DFT results

| formula | system | method | remark | result |
|---|---|---|---|---|
| thermal ALD of Ni2Si on Ni-terminated δ-Ni2Si(100) (axes b < a < c) from NiCp(NO), then SiCl4, then H2 | doses: 10 Pa for 2 s then 100 Pa for 10 s then 100 Pa for 10 s, with 5 s purges | a mean-field microkinetic model on r²SCAN+rVV10//rev-vdW-DF2 (worse than guessing on published processes) | this model missed its lab check; the precursor already loosens a ligand as it lands; the model has no sink for the precursor's carbon, so any that stays limits growth; self-limited growth, off the film's composition, with solid SiO2 favoured; not yet steady | net Ni growth per cycle (100 °C) 0.33 atoms/nm²; net Si growth per cycle (100 °C) 0.026 atoms/nm² |
| CpNiNO/SiH3CH3 thermal ALD process for NiSi on Ni/Si-terminated NiSi(111) | doses: 10 Pa for 2 s then 100 Pa for 10 s, with 5 s purges | a mean-field microkinetic model on optB88-vdW//rev-vdW-DF2 (worse than guessing on published processes) | this model missed its lab check; the model has no sink for the precursor's carbon, so any that stays limits growth; saturation is unsure, as dense layers rebuild the surface; no growth of NiSi, with solid Si3N4 favoured; that may be false, as this functional puts deposition too far uphill | net Ni growth per cycle (100 °C) 0.00 atoms/nm²; net Si growth per cycle (100 °C) 0.00 atoms/nm² |
| thermal ALD of NiSi2 on Si-terminated NiSi2(111) from Ni(dmap)2, then SiH2Cl2 | doses: 10 Pa for 2 s then 100 Pa for 10 s, with 5 s purges, dmap: 1-dimethylamino-2-propoxide | a mean-field microkinetic model on optB88-vdW//rev-vdW-DF2 (worse than guessing on published processes) | this model missed its lab check; growth from the precursor alone may be false; the model has no sink for the precursor's carbon, so any that stays limits growth; some by-products' volatility is assumed; saturation is unsure, as dense layers rebuild the surface; no growth of NiSi2, with solid SiO2 favoured; that may be false, as this functional puts deposition too far uphill | net Ni growth per cycle (100 °C) 0.00 atoms/nm²; net Si growth per cycle (100 °C) 0.00 atoms/nm²; net Ni growth per cycle (400 °C) 0.00 atoms/nm²; net Si growth per cycle (400 °C) 0.00 atoms/nm² |